DFT results

Formula	System	Theory	Remark	Result
nitrogen dangling bond backed by two silicon atoms in the vicinity of the interface between a nitrided SiO₂ film and (110)-oriented silicon	0.2 Å into the Si from interface 2, Fermi level at the VBM of Si, against H2 molecules	HSE06	one site in one model; not checked against measurements	formation energy starting from the H-saturated site, charge state q = -1 2.54 eV
a C dangling bond (backed by three Si) near the interface of SiO2 on 4H-SiC(1-100)	0.4 Å into the 4H-SiC from interface 1, Fermi level at the VBM of 4H-SiC, against H2 molecules	r2SCAN	one site in one model; not checked against measurements	formation energy starting from the H-saturated site, charge state q = 0 2.15 eV; formation energy starting from the H-saturated site, charge state q = -1 3.53 eV